Calculated properties

Calculations on YScO3 in P6_3cm, no. 185 with r2SCAN meta-GGA yield a mn* parallel to the (001) plane of 0.66 m0. Calculations on Mn3In2F8 in C2/m, no. 12 with HSE06 hybrid DFT yield a maximum absolute site-projected moment within Mn spheres of 4.26 μ_B. With r2SCAN meta-GGA, we obtain for PdCu2Zn6 in P-62m, no. 189 an elastic modulus c11 of 201 GPa, an elastic modulus c12 of 105 GPa, an elastic modulus c13 of 78.3 GPa, an elastic modulus c33 of 183 GPa and an elastic modulus c44 of 13.9 GPa. Calculations on Hf2Be17 in P63/mmc with r2SCAN meta-GGA (remark: metallic, and in good metals electrons carry most of the heat) yield a ratio of bulk modulus to shear modulus of 0.84, a P-wave velocity VP of 8.44 km/s, a transverse wave speed cT of 5.72 km/s, an average sound speed v_avg of 6.24 km/s, a Debye temperature of 886 K and a theoretical minimum κL of 2.5 W m-1 K-1. With r2SCAN+rVV10, we obtain for K3ErSc2Te6 in C2/m, no. 12 a shortest Sc–Te bond length of 2.96 Å, a shortest Er–Te bond length of 3.04 Å and a shortest K–Te bond length of 3.42 Å. Calculations on Y8CO4N3 in R-3m, no. 166 with r2SCAN meta-GGA yield a position of the reflectivity dip of 550 nm and a R at the reflectance dip of 4 %. With r2SCAN+rVV10, we obtain for RbRhNpS3 in P2_1/m, no. 11 an electronic density of states N(EF) with SO coupling of 0.40 per eV per atom. Calculations on C14H10FNOS in P-1, no. 2 with r2SCAN+rVV10 yield a 2p orbital population per C atom (occupied states) of 2.7, an occupied C 2p band centre relative to the VBM of -5.38 eV, a 1s orbital population per H atom (occupied states) of 0.7, an occupied H 1s band centre relative to the VBM of -6.20 eV, a 2p orbital population per O atom (occupied states) of 4.1 and an occupied O 2p band centre relative to the VBM of -5.00 eV.